## Sb3 Se4 (R-3m)
MN12-SX results
calculated band-gap energy: 0.0 eV